First-principles data

Crystal  Functional  Result
P-6m2 MoP(10-11) on P42/mnm FeGa3(111), fit 2  r2SCAN+rVV10  shortest distance across 2.34 Å; interface dipole 0.523 eV
P21/c Bi2O3(10-1) on P-43m Cu3TaS4(100)  r2SCAN+rVV10  shortest distance across 2.01 Å
fcc Cu(111) on a hexagonal Ba$_4$Ta$_2$O$_9$(0001) substrate  r2SCAN+rVV10  shortest distance across 3.10 Å; interface dipole 1.23 eV
Fm-3m Al(100) on Fm-3m CoO(100)  r2SCAN+rVV10  shortest distance across 1.82 Å; interface dipole 0.553 eV
fcc Ag(111) on an orthorhombic Rb$_2$S$_3$(010) substrate, fit 4  r2SCAN+rVV10  shortest distance across 2.59 Å; interface dipole 1.14 eV
fcc Al(111) on a cubic CdSe(110) substrate  r2SCAN+rVV10  shortest distance across 2.55 Å; interface dipole -0.475 eV
Pm-3m YPt3(100) on R3m InSe(0001)  r2SCAN+rVV10  shortest distance across 2.43 Å; interface dipole -0.992 eV
Pnma Ru2Si(100) on R-3m Bi2Se3(0001)  r2SCAN+rVV10  shortest distance across 2.45 Å; interface dipole -0.597 eV